Formula, System, Functional, Remark, Reaction energy (each species adsorbed separately) [eV]
the reaction Ru(dmbd)* → Ru* + dmbd* on Ru(10-11), "dmbd: 2,3-dimethylbutadiene", rev-vdW-DF2, this method puts whole depositions too far uphill, -0.22
the reaction MoOF* → MoO* + F* on Mo(111), -, rev-vdW-DF2, this method puts whole depositions too far uphill, 0.26